Computed values

Al5S8 (F-43m)
functional: r²SCAN
elastic shear modulus: 28.6 GPa
Young's modulus E: 75.6 GPa
Poisson's ratio: 0.32
volumetric mass density: 2.69 g/cm³
incompressibility K: 71.6 GPa
universal elastic anisotropy index: 0.07

MnRu6Ga5 (Cmmm)
functional: r²SCAN
elastic shear modulus: 111 GPa
Young's modulus E: 285 GPa
Poisson's ratio: 0.29
volumetric mass density: 10.4 g/cm³
incompressibility K: 224 GPa
universal elastic anisotropy index: 0.31

C8H14N2O9Sr (C2/c)
functional: r2SCAN+rVV10
elastic shear modulus: 8.4 GPa
Young's modulus E: 23.0 GPa
Poisson's ratio: 0.36
volumetric mass density: 2.01 g/cm³
incompressibility K: 25.3 GPa
universal elastic anisotropy index: 3.9

C6H14Cl3N2NaO8 (P-1)
functional: r2SCAN+rVV10
elastic shear modulus: 6.7 GPa
Young's modulus E: 18.1 GPa
Poisson's ratio: 0.35
volumetric mass density: 1.74 g/cm³
incompressibility K: 19.7 GPa
universal elastic anisotropy index: 4.8

Ba3Cu2O10PtY2 (C2/m)
functional: r²SCAN
elastic shear modulus: 55.3 GPa
Young's modulus E: 143 GPa
Poisson's ratio: 0.30
volumetric mass density: 6.88 g/cm³
incompressibility K: 114 GPa
universal elastic anisotropy index: 0.39

Cu4P2SbSr (P4/mmm)
functional: r²SCAN
elastic shear modulus: 36.8 GPa
Young's modulus E: 94.5 GPa
Poisson's ratio: 0.28
volumetric mass density: 6.13 g/cm³
incompressibility K: 72.4 GPa
universal elastic anisotropy index: 0.93

Al4BPt (I4_1/amd)
functional: r²SCAN
elastic shear modulus: 66.6 GPa
Young's modulus E: 172 GPa
Poisson's ratio: 0.29
volumetric mass density: 5.74 g/cm³
incompressibility K: 134 GPa
universal elastic anisotropy index: 0.23

TiVSn (I4/mmm)
functional: r²SCAN
elastic shear modulus: 37.1 GPa
Young's modulus E: 99.5 GPa
Poisson's ratio: 0.34
volumetric mass density: 6.64 g/cm³
incompressibility K: 105 GPa
universal elastic anisotropy index: 8.1

Ag8In3 (C2/m)
functional: r²SCAN
elastic shear modulus: 21.3 GPa
Young's modulus E: 59.3 GPa
Poisson's ratio: 0.39
volumetric mass density: 9.86 g/cm³
incompressibility K: 90.4 GPa
universal elastic anisotropy index: 3.8

Ca2GeS3 (Immm)
functional: r²SCAN
elastic shear modulus: 40.8 GPa
Young's modulus E: 101 GPa
Poisson's ratio: 0.23
volumetric mass density: 3.10 g/cm³
incompressibility K: 63.3 GPa
universal elastic anisotropy index: 0.62

CaLa3Sb4 (Pm-3m)
functional: r2SCAN+rVV10
elastic shear modulus: 20.8 GPa
Young's modulus E: 55.1 GPa
Poisson's ratio: 0.33
volumetric mass density: 5.71 g/cm³
incompressibility K: 52.5 GPa
universal elastic anisotropy index: 3.8

P2RbS7V (C2)
functional: r2SCAN+rVV10
elastic shear modulus: 13.9 GPa
Young's modulus E: 35.0 GPa
Poisson's ratio: 0.25
volumetric mass density: 2.68 g/cm³
incompressibility K: 21.3 GPa
universal elastic anisotropy index: 2.2